Simulation summary

| Crystal | Space group | Method | net magnetization [μB/atom] |
|---|---|---|---|
| NaCa$_{11}$Mg$_{32}$Rh$_{16}$ | P4mm, tetragonal | r2SCAN meta-GGA | 0.0 |
| BaCdSiSe4 | Fdd2 | r2SCAN+rVV10 | 0.0 |
| Ti$_2$Ni$_4$Pd$_5$Al | P4/mmm, tetragonal | DFT-LDA | 0.0 |
| KHf$_2$Sb$_2$O | P4/mbm, tetragonal | r2SCAN meta-GGA | 0.0 |
| Y$_7$Ni$_{22}$ | Fm-3m, cubic | r2SCAN meta-GGA | 0.2 |
| CsYTe$_4$ | P4/nmm, tetragonal | r2SCAN+rVV10 | 0.0 |
| Ba6Zr4O13 | P4/mmm | r2SCAN meta-GGA | 0.0 |
| Na3AsSe3 | P213 | r2SCAN+rVV10 | 0.0 |
| GaSe | C2/m | r2SCAN+rVV10 | 0.0 |
| Ba$_2$CaCrO$_6$ | Cmc2$_1$, orthorhombic | r2SCAN+U | 0.0 |
| BiMg6ScO9 | P21/m | r2SCAN+U | 0.0 |
| ferric molybdate | R-3, rhombohedral | r2SCAN+U | 0.0 |
| strontium oxide | R-3m, rhombohedral | r2SCAN meta-GGA | 0.0 |
| K$_4$BaSrO$_4$ | P-3m1, trigonal | r2SCAN meta-GGA | 0.0 |
| Co$_3$Pt | Pmma, orthorhombic | r2SCAN meta-GGA | 1.6 |
| Ti$_3$SeS | P4/nmm, tetragonal | r2SCAN+D4 | 0.0 |